First-principles data

We ran r²SCAN+rVV10 on SiH3(NMe2) adsorbed on bare θ-TaN(0001), ending in Ta (adsorbed as the whole molecule, 1.12 per square nanometre) (remark: the surface is metastable, as it has a lower form; at best metastable, as a reacted form is lower in r2SCAN+rVV10) and found that its shortest bond from adsorbate Si to surface Ta is 2.58 Å, its shortest bond from adsorbate N to surface Ta is 2.31 Å, its shortest bond from adsorbate H to surface Ta is 1.88 Å, its largest change in Si-H bond length on adsorption is 0.239 Å, its largest change in Si-N bond length on adsorption is 0.131 Å and its largest change in C-N bond length on adsorption is 0.028 Å.